Simulation summary

SrCuScSe2S (Cmcm), holes by HSE06 + SOC -> S (300 K, doping 1e+18 cm⁻³) 429 uV/K, S (300 K, doping 1e+19 cm⁻³) 240 uV/K, S (300 K, doping 1e+20 cm⁻³) 105 uV/K, S (300 K, doping 1e+21 cm⁻³) 44 uV/K
BaMg3TiN4 (Cm), holes by HSE06 + SOC -> peak relaxation-time-normalized power factor at 300 K 11 ×10¹⁰ W/(m K² s), peak relaxation-time-normalized power factor at 600 K 30 ×10¹⁰ W/(m K² s), peak relaxation-time-normalized power factor at 900 K 39 ×10¹⁰ W/(m K² s)
triclinic BaCuP2O7 (P-1, no. 2), evaluated at temperature T = 600 K by DFT (r2SCAN) -> a-axis phonon thermal conductivity κ_ph 2.0 W m-1 K-1, phonon thermal conductivity along b 0.73 W m-1 K-1, LTC along the c-axis 1.1 W m-1 K-1
monoclinic Ca2PtRhO6 (C2/m, no. 12) by DFT (r2SCAN) -> atomization energy per atom with SOC 5.03 eV atom⁻¹
orthorhombic SrIn2Se4 (Cccm, no. 66) by r2SCAN+rVV10 -> maximum phonon frequency 251 cm^-1, mean vibrational frequency 127 cm^-1, equivalent Debye temperature for the first phonon frequency moment 244 K, largest phonon DOS gap 0 cm^-1, zero-point energy (ZPE) 23.6 meV per atom, specific heat at constant volume at 298 K 0.265 J/g·K
Sr4CaO5 (I4/m) by DFT (r2SCAN) (remark: without LO-TO splitting) -> highest phonon wavenumber at q = 0 (without LO–TO splitting) 377 cm^-1
Cs2Al2Si3O10 (Fdd2), holes by r2SCAN + SOC -> S (900 K, doping 1e+18 cm⁻³) 791 uV/K, S (900 K, doping 1e+19 cm⁻³) 593 uV/K, S (900 K, doping 1e+20 cm⁻³) 395 uV/K, S (900 K, doping 1e+21 cm⁻³) 197 uV/K
6H-Ba3LuRu2O9 by DFT (r2SCAN) -> per cent change in a-axis length for a unit-cell volume change of 1 per cent 0.35, Δc/c_0 in percent at a ΔV/V_0 of 1% 0.29
shimazakiite-4O (calcium pyroborate) by DFT (r2SCAN) -> minimum boron–oxygen bond distance d_min 1.35 Å, minimum calcium–oxygen bond distance d_min 2.31 Å
orthorhombic MnVF4 (Cmmm, no. 65) by r2SCAN+U -> average on-site harmonic force constant for manganese 165 N/m, average on-site harmonic force constant for vanadium 244 N/m, average on-site harmonic force constant for fluorine 107 N/m
SrCa3Ge2 (Pmc21), holes by HSE06 + SOC -> peak relaxation-time-normalized power factor at 300 K 7.0 ×10¹⁰ W/(m K² s), peak relaxation-time-normalized power factor at 600 K 14 ×10¹⁰ W/(m K² s), peak relaxation-time-normalized power factor at 900 K 20 ×10¹⁰ W/(m K² s)
orthorhombic lead hydroxybromide (Pb(OH)Br) (Pnma, no. 62) by DFT (r2SCAN) -> static dielectric constant 24
tetragonal copper cobalt tin sulfide (Cu2CoSnS4) (I-42m, no. 121), evaluated at temperature T = 300 K by DFT (r2SCAN) -> a-axis lattice thermal conductivity of a single 100 nm grain 4.6 W m-1 K-1, lattice thermal conductivity κ_L of an individual 100 nm crystallite along the b axis 4.6 W m-1 K-1, intragrain lattice thermal conductivity along c for a grain size of 100 nm 3.8 W m-1 K-1
rhombohedral Sr6BiAl(BO3)6 (R-3, no. 148) by DFT (r2SCAN) -> ε_inf 3.18, ionic dielectric constant ε_ion 8.86, real part of the refractive index 1.78, n_max − n_min 0.045, sub-bandgap reflectance 0.079, electronic polarizability 39.7 Å³ per formula unit
MgS2 (Pa-3) by DFT (r2SCAN) -> Mg root mean square displacement (1D RMSD) at 0 K 0.058 Å, S root mean square displacement (1D RMSD) at 0 K 0.051 Å
cubic Cd4Be3Si3O12Se (P-43n, no. 218) by DFT (r2SCAN) -> maximum TSM electromechanical coupling k² 1.1 %, largest effective transverse piezoelectric coefficient of a clamped film 0.22 C m⁻², energy harvesting figure of merit in the optimum orientation 0.72 GPa